Calculated properties

DFT-HSE06 gives trigonal W5MoN6 (space group P3m1) a DOS within ~0.4 eV of EF of 0.536 states/eV per atom.
DFT (LDA) predicts that a carbon-for-nitrogen substitution in rhombohedral H4MnAs3NS6 (space group R3) (1 of 4 replaced) (remark: doubtful: it includes the strain energy of another functional's geometry) has a substitution energy E_sub of 2.38 eV.
r²SCAN+SOC predicts that the (010) surface of Ir7Rh3 (space group C2/m) (3.8 Å film) (remark: doubtful: it includes the strain energy of another functional's geometry) has a surface energy of 2.94 J/m^2.
DFT-r2SCAN gives tetragonal Y3Te2Se (110) (space group I4/mmm) (8.9 Å thin film) a DOS within ~0.2 eV of EF of 0.524 states/eV per atom.
DFT-PBEsol gives a neutral Al vacancy in LaPd5Al2 (space group I4/mmm) (32-atom cell) a DOS within ~0.4 eV of EF of 0.322 states/eV per atom.
r²SCAN+SOC predicts that the (001) surface of ZrMoGe (space group Pnma) (4.1 Å film) (remark: doubtful: it includes the strain energy of another functional's geometry) has a surface energy of 2.31 J/m^2.
DD-PBE0 gives a neutral bismuth vacancy in rhombohedral KCu2BiCl6 (space group R-3) (40-atom supercell) a calculated width of the largest electronic gap close to EF of 2.131 eV, a net spin magnetic moment per cell of 3 μB and a maximum spin magnetic moment on a single atom of 0.362 μB.
DFT (LDA) predicts that monoclinic Bi2Ti2O7 (110) (space group C2/m) (16.7 Å thin film) has an IP of 6.49 eV.